First-principles data

Sc4Rh3Ir (I4/mmm)
functional: r²SCAN
elastic shear modulus: 64.8 GPa
Young modulus: 171 GPa
Poisson coefficient: 0.32
theoretical density: 8.54 g cm⁻³
bulk modulus of elasticity: 158 GPa
elastic anisotropy index Aᵁ: 0.00

Pd4AgAu5 (P4/mmm)
functional: r²SCAN
σ_abs/V for a small spherical nanoparticle in water at λ = 400–700 nm: 22 μm²/μm³
σ_abs/V for a small spherical nanoparticle in water at λ = 700–1350 nm: 4.4 μm²/μm³

Rb3BiO3 (P213)
functional: r²SCAN
splitting of the top two valence bands: 0.00 eV

Au3Bi (Pmmn)
functional: r²SCAN
color coordinate L*: 82
CIELAB a*: 1
CIELAB b* (+ yellow, − blue): -1
C* value in CIELAB color space: 1